Compound  Symmetry  Case  Method  Remark  Result
loss of one H atom from adsorbed (CH3)3CNH2 to the Mo(110) surface, leaving CH3C(CH2)(CH3)NH2* and H*, at an oxygen precoverage of 10.7 atoms per nm²  -  in-plane cell area 1.12 nm²  optB88-vdW//rev-vdW-DF2  the same calculation in rev-vdW-DF2 missed its lab check on clean surfaces' barriers; the layer has a lower arrangement that the search missed; the layer rearranges into a higher form than its reference, and a lower one may exist; any barrier to entering the layer is left out  saddle-point energy with respect to the gaseous reactant -0.41 eV
amorphous SiO2 on an amorphous InGaZnO4 substrate  -  O atom (bonded to 1 Ga at 1.97 Å and 2 In at 2.10 to 2.11 Å; 2.4 Å from the defect's centre; 1.4 Å into the amorphous InGaZnO4 from the interface) at an O vacancy (charge +2; 2.2 Å into the amorphous InGaZnO4 from the interface) in a stack  PBEsol ΔSCF on HSE06 geometries  atoms' shifts narrowly missed their lab check; one small model of the interface; includes a wider rearrangement of the stack; an unsure alignment; the defect has rebonded away from its first site  O 1s CLS vs. the same atom with the defect absent 0.43 eV; initial-state O 1s binding energy shift relative to the same atom in the defect-free structure 0.63 eV; screening part of the defect-induced O 1s core-level shift (same atom, with vs. without the defect) -0.20 eV
fluorinated bixbyite In2O3(111), with 10.1 F per nm²  -  etch step *InF3 + HF(g) → *InF3-F + H (on 1 O) (HF splitting its H-F bond), at a site with one In that starts bonded to O at 2.09, O at 2.17, O at 2.29, F at 2.11, F at 2.16 and F at 2.24 Å, 1.78 nm² cell  r2SCAN+rVV10  not checked against measurements; the surface has many forms, and lower ones may exist  energy change on adsorption of the intact reactant (negative if bound) -0.99 eV
amorphous InGaZnO_x (In/Ga/Zn molar ratio 1/4/1)  -  O atom (bonded to 1 In and 2 Ga at 1.84 to 2.11 Å), quenched sample no. 3, free of defects  r2SCAN with semicore states  such values missed their lab check; a learned potential made the glass  C_Q (e²qQ/h) of ¹⁷O 5.88 MHz
excess Zr atom in non-crystalline Si3N4  -  net charge 0, mean of per-cell minimum-energy sites  DD-PBE0 on r2SCAN geometries  not checked against measurements; a learned potential made the glass; the guest binds to a flaw of the glass in some cells  solution energy (atomic Zr reference) -6.25 eV
clean, distorted cubic TaN(100) surface  -  Si atom (in SiH; bonded to H, and to N and 2 Ta of the surface) of reacted SiH3 (split into SiH (on N and Ta) and 2 × H (on Ta)), at a coverage of 0.65/nm²  r2SCAN on r2SCAN+rVV10 geometries  the thin slab distorts; the surface is metastable, as it has a lower form; other products may be lower  atoms-in-molecules (AIM) charge on Si in the ground state 1.41 e; final-state partial charge on Si from Bader analysis, including the charge of the core hole 0.73 e; Bader electrons gained by the adsorbate upon core-hole creation (overestimates the charge transfer) 1.34
rutile GeO2  P42/mnm  Os on Ge's site, net spin 3 μB at charge +1 and 2 μB at charge 0  DFT (r2SCAN)  the spin is unsure; this method missed its lab check  charge-state transition level (1+/0) referenced to the VBM 0.96 eV; charge-state transition level (1+/0) under the CBM 1.54 eV
amorphous GaZnO_x (Ga/Zn = 1/1)  -  O atom (neighbours Ga at 1.83 Å (which has 4 O), Ga at 1.90 Å (4 O), Ga at 1.93 Å (5 O)), no defects, quench #7, broadening = 1 eV, energy calibrated to expt. ZnO peak  LAK with a full core hole on r2SCAN geometries  such values missed their lab check; a learned potential made the glass  rising-edge energy at 0.25 Mb in the O K-edge absorption spectrum 532.87 eV; center of gravity of the O K-edge absorption from 528 to 548 eV 538.65 eV; O K-edge XAS peak position (1st of 3 peaks) 534.4 eV; E_peak (O K-edge XAS, 2nd of 3 peaks) 536.4 eV; E_peak (O K-edge absorption, peak 3 of 3) 539.1 eV
bare Ta(110)  -  O atom (in C5H12AlO; bonded to C and Al, and to 2 Ta of the surface) of reacted AlMe2(OiPr) (split into C5H12AlO (on Ta) and H (on Ta)), coverage 0.81 per nm²  r2SCAN+rVV10  other products may be lower  O–C bond length 1.48 Å; O–Al bond length 1.90 Å; minimum O–Ta bond distance to the substrate 2.24 Å; d_max(O–Ta) to the surface 2.44 Å; vertical offset Δz from the highest non-H atom of the pre-adsorption surface 1.9 Å
GaN  -  substitutional Sn on the Ga site next to substitutional Mn on the Ga site, q = 0, S = 5/2, approximately C1 symmetry  r2SCAN on HSE06 geometries  -  total spin population on the Ga atoms 0.12 electrons; total spin population on the Mn atoms 4.47 electrons; total spin population on the N atoms 0.40 electrons; total spin population on the Sn atoms 0.01 electrons
trigonal Ta2N  P-3m1  unsupported nanowire of diameter 0.65 nm with its axis along [0001], made, 12 atoms per unit cell, composition Ta8N4, T = 300 K, transport along the wire axis  PBEsol + non-self-consistent spin-orbit coupling on rescaled r2SCAN geometries  not checked against measurements; run without spin, though it may be magnetic  ballistic conductance G_b with E_F shifted by -0.2 eV 1.24 G₀; ballistic conductance G_b with E_F shifted by -0.1 eV 1.02 G₀; ballistic conductance G_b with E_F shifted by +0.1 eV 1.31 G₀; ballistic conductance G_b with E_F shifted by +0.2 eV 2.01 G₀
elementary step RuO(CH2CHCHCH2)* + * → RuO* + CH2CHCHCH2* on Ru(10-15)  -  -  r2SCAN+rVV10//rev-vdW-DF2  the same calculation in rev-vdW-DF2 missed its lab check; a bond is so stretched that an adsorbate may be little more than its pieces  energy barrier for the surface reaction from the adsorbed initial state 0.32 eV
m-HfO2  -  H interstitial next to substitutional Sn on the Hf site, M_tot = 1 μ_B at q = 0, M_tot = 0 μ_B at q = -1, metastable state at q = 0  DFT (r2SCAN)  one charge is never the lowest (negative U); it has rearranged away from the named sites; such energies were too low in their lab check  vertical transition energy for radiative electron capture, initial charge state 0 0.86 eV; E_opt (vertical), electron photoionization to the conduction band from charge -1 4.10 eV
TiO2(101) (anatase, clean surface)  -  C atom (bonded to 3 H and Si; one of 3 alike) of intact adsorbed SiHMe3, at a coverage of 0.86/nm²  r2SCAN ΔSCF on r2SCAN+rVV10 geometries  its lab check passed, but had no case like this  E_B(C 1s) (adsorbate-free surface E_vac = 0, calibrated to one experimental line) 289.66 eV
NiAl  Pm-3m  randomly placed Sn atoms on Al sites, 11.8 per 100 lattice sites, or 24% of the Al sites  DFT-PBEsol  -  typical nearest-neighbor distance d(Sn–Sn) 3.04 Å; typical d_NN(Sn→Al) 2.90 Å; typical d_NN(Sn→Ni) 2.56 Å; typical nearest-neighbor distance d(Al–Al) 2.84 Å; typical d_NN(Al→Ni) 2.45 Å; typical nearest-neighbor distance d(Ni–Ni) 2.78 Å
Pd3 cluster on Al(111)  -  lowest total energy among the structures sampled, no cluster-surface reaction  r2SCAN+rVV10  this method missed its lab check  cluster binding energy per atom vs. separated adatoms on the surface (positive = bound) 0.16 eV; detachment energy of one atom to an isolated adatom 0.30 eV; E_b/n relative to isolated gas-phase atoms (positive = bound) 4.74 eV
CHC(O)CCHO/Ir(100)  -  -  rev-vdW-DF2  -  closest C(ads)–Ir(surf) contact 2.02 Å; closest O(ads)–Ir(surf) contact 2.12 Å; d(C–H) in the adsorbate 1.10 Å; max. C-C bond length (adsorbate) 1.51 Å; d_max(C-O) within the adsorbate 1.36 Å
reaction 1/2 [CoCl2]2(g) + SiH4(g) → Co(s) + SiCl2(g) + 2 H2(g)  -  -  optB88-vdW//rev-vdW-DF2  this method missed its lab check, putting depositions too far uphill  reaction energy (electronic) -0.79 eV; reaction free energy at 200 °C with each gas at 1 bar -1.65 eV; reaction free energy at 300 °C with each gas at 1 bar -1.81 eV; reaction free energy at 400 °C with each gas at 1 bar -1.98 eV
Si vacancy (V_Si) near the SiO2/4H-SiC(1-100) interface  -  d = 1.1 Å into 4H-SiC (interface 2), bonds to 3 C + 1 O  TASK  one site in one model; shallow levels aren't counted; the defect moves or rebonds away from this site; includes a wider rearrangement of the stack; its rebonding leaves an atom further out short of a bond; a broken-symmetry spin state  lowest-formation-energy charge state with the Fermi level at the valence band edge of 4H-SiC 2 e; stable charge q for a Fermi energy at the 4H-SiC conduction-band edge -3 e
tetragonal (P42/nmc) Hf0.5Zr0.5O2 with La on 12.5% of the cation sites and Mo on 6.25% of the cation sites  -  stress-free, one quasi-random Hf13Zr13La4Mo2O64 cell  hybrid DFT (HSE06)  the same calculation in r2SCAN+rVV10 missed its lab check; the tetragonal cell is distorted, and is tetragonal only on average  direction-averaged clamped-strain static permittivity 32.5; minimum principal value of the static relative permittivity tensor at fixed strain 22.2; intermediate principal clamped static permittivity ε^S 36.1; highest principal component of the static clamped-strain permittivity 39.0
amorphous GaZnO_x (Ga/Zn = 5/1)  -  O atom (bonded to 3 Ga; 3.68 Å from the defect) at an O vacancy (charge +2; the missing O was bonded to 3 Ga; nearest metals Ga at 2.6 Å, Ga at 2.7 Å, Ga at 2.8 Å, Ga at 3.0 Å and Ga at 3.4 Å)  DFT (r2SCAN)  such values missed their lab check; a learned potential made the glass  C_Q (e²qQ/h) of ¹⁷O -4.71 MHz; EFG asymmetry parameter η 0.81
polar orthorhombic (Pca21) HfO2 with C on 1.56% of the anion sites and compensating vacancies on 1.56% of the O sites  -  stress-free, Hf32CO62 cell, uniform polarization reversal with the polar and spacer layers swapping roles  r2SCAN+rVV10  another path to the same state is lower  V‡ per cation site 35.26 Å^3; calculated bandgap (at the transition state) 2.72 eV
α-cristobalite SiO2(101) surface with 4.9 single silanol groups per nm²  -  C atom (in C10H10LaO3; bonded to H and 2 C; C-C 1.38 to 1.42 Å) of the adsorbed product of the step O-La(C5H5)2* + O3 → O-La(C5H5)(C5H5O3)* (earlier: LaCp3 binds at O-H and loses Cp as CpH), at a coverage of 0.61/nm²  PBEsol ΔSCF on r2SCAN+rVV10 geometries  not checked against measurements; the product may have lower forms; less sure, as electrons probably drifted into a level that the hole pulls down  core-level C 1s binding-energy shift (relative to C bonded to H, 2 C and La in gaseous LaCp3) 0.16 eV
gaseous HfCl3(OiPr)  -  name: trichloro(isopropoxo)hafnium  binary-encounter-Bethe (BEB) theory on G0W0 levels//ωB97X-D3(BJ)  not checked against measurements  electron-impact ionization rate constant (Maxwellian EEDF, T_e = 2 eV) 3.6e-16 m³/s; electron-impact ionization rate constant (Maxwellian EEDF, T_e = 3 eV) 3.8e-15 m³/s; electron-impact ionization rate constant (Maxwellian EEDF, T_e = 5 eV) 2.9e-14 m³/s; electron-impact ionization rate constant (Maxwellian EEDF, T_e = 10 eV) 1.6e-13 m³/s
second intermediate in the aqueous cleavage of the Si-O bond of Si(NH2)3-OSiH3 (a cluster model of silicon oxynitride) by water (helped by NH3)  -  3 further explicit waters, etchant at 1 mol/L, associative path; at this point: adduct  ωB97M-V/SMD//B3LYP-D4  -  Wiberg bond index of the Si–O bond to the leaving group 0.58; intrinsic atomic orbital (IAO) charge on the Si center 1.76 e; intrinsic atomic orbital (IAO) charge of the departing oxygen -1.03 e
cubic Si  Fd-3m  Ga_i at the undissociated 60° dislocation core, Burgers vector 1/2⟨110⟩, line along ⟨110⟩, glide plane (111), core structure: glide set, with a 5/7 ring and its core atoms paired along the line, one defect per 15.4 Å of line  DFT (r2SCAN)  -  d_min(Ga–X) in bulk, X = any neighboring atom, charge state +1 2.48 Å; Löwdin charge of Ga in the bulk, charge state +1 -0.04 e
reaction Rh(MeCp)(chd)* → Rh(MeCp)* + chd* on Rh(111) precovered with 10.2 H per nm²  -  1.57 nm² cell, chd: 1,3-cyclohexadiene  rev-vdW-DF2  this method missed its lab check on clean surfaces' barriers; the saddle is mainly another motion than the bond's breaking  energy barrier for the surface reaction from the adsorbed initial state 1.40 eV
bare m-ZrO2(001) with adsorbed MoO2Cl2  -  coverage 0.93 per nm², reacted: split into MoO2Cl (on O and Zr) and Cl (on Zr), 1 Mo-Cl bond opened  ωB97M-V//r2SCAN+rVV10  not checked against measurements; the surface is metastable, as it has a lower form; other products may be lower  ΔE_ads, reactive, from the gas phase (exothermic < 0) -3.88 eV
amorphous InGaZnO_x (In/Ga/Zn molar ratio 10/1/1)  -  O atom (bonded to 3 In at 2.09 to 2.21 Å), quenched sample no. 7, free of defects  LAK on r2SCAN geometries  such values missed their lab check; a learned potential made the glass  C_Q (e²qQ/h) of ¹⁷O -2.70 MHz
bare MgO(100)  -  ordered monolayer of the thiol C4H10S (R-SH → RS* + H*, R = butyl, H* on a surface anion), 4.55 molecules per nm², 2 per cell  BEEF-vdW on rev-vdW-DF2 geometries  not checked against measurements; protons moved, so the layer isn't quite the equation's product  grafting energy per molecule from the vapour onto the ungrafted surface (favourable when negative) -0.56 eV
polar orthorhombic ZrO2 with Sn substituting for 6.25% of the cations  -  film orientation (001), 0% biaxial strain, Zr30Sn2O64 simulation cell, one quasi-random structure  r2SCAN+rVV10  -  unit-cell volume per cation site 33.90 Å^3; mean anion polar displacement (fluorite reference) 0.279 Å; mean of the two in-plane normal stresses (positive in tension) 0.0 GPa
β-Si3N4(0001) substrate with 6.0 OH sites/nm² and 6.0 NH sites/nm²  -  ordered monolayer of the aminosilane C15H35NOSi (O-H* + R-SiMe2(NMe2) → O-SiMe2R* + HNMe2, R = 11-hydroxyundecyl), 1-molecule cell, 2 molecules/nm²  BEEF-vdW on rev-vdW-DF2 geometries  not checked against measurements; the uncoated surface has a lower, rebuilt form  grafting energy per molecule from the vapour onto the ungrafted surface (favourable when negative) -1.56 eV